DFT results

formula; space group; case; theory; remark; result
Cd2SSe; P4/nmm; (100) surface, 4.0 Å film; PBEsol; -; specific surface energy 0.45 J/m²
rhombohedral GaInSSe; R3m; 2D slab, 1 layer; r2SCAN+D3(BJ); doubtful; EA 4.27 eV
MgZnO2; R-3m; (11-20) surface, 9.1 Å film; rigid-ion Morse (force field); -; specific surface energy 1.97 J/m²
monoclinic Pt3S2Se4; C2/m; 2D slab, 1 layer; PBE+D3(BJ); -; E_vac − E_VBM 5.80 eV
cubic Rb4Cl3F; Pm-3m; -; PBE+D3; -; calculated energy gap 4.43 eV
Sn2STe; Cm; -; PET-OMat-S (machine-learned potential); -; cell volume per atom 29.1 Å³ per atom
TiTa3Al2C2; P3m1; B substituting for C (next to 6 Ta), 1 in 8; r2SCAN; -; substitution energy 0.30 eV
tetragonal silicon diselenide(110) surface; I-42d; 10.0 Å film; PBE+D3; doubtful: it includes the strain energy of another functional's geometry; specific surface energy 0.61 J/m²